DFT results

- filled skutterudite SnCo4Sb12, neutral antisite antimony on the cobalt sublattice, 34-atom cell, chemical potentials of the pure elements: DFT-LDA (remark: doubtful) E_f 3.07 eV
- ordered In0.125Ga0.5Al0.375N in Cm, monoclinic, neutral aluminum vacancy (site 2 of 3), supercell size: 32 atoms: r2SCAN+rVV10 total spin magnetic moment of the cell 3 Bohr magnetons, largest on-site spin moment 0.649 Bohr magnetons
- Rh2Mg2Si (100) surface in P4/mbm, tetragonal, 9.1 Å thick: GGA-PBEsol γ_surf 1.99 J/m^2
- hcp Ag in P63/mmc, Li substituting for Ag, 1 in 36: AM05 (remark: doubtful: it includes the strain energy of another functional's geometry) substitutional energy -0.49 eV
- Pd2Sr3As3 (010) surface in Cmcm, orthorhombic, 11.2 Å thick: GGA-PBEsol electronic DOS in a window of about ±0.2 eV centered on the Fermi energy 0.516 states/eV per atom
- NiBaF4 (010) surface in Cmc2_1, orthorhombic, 14.4 Å thick: GGA-PBEsol magnetic moment per atom 0.33 Bohr magnetons per atom
- Ni2Pd3CoFe2 in R3m, rhombohedral: MACE-MPA-0 (machine-learned potential) K0 170 GPa
- ordered In0.25Al0.75P0.25As0.75 (11-20) surface in R3m, rhombohedral, 8.1 Å thick: HISS theoretical min. direct gap 2.493 eV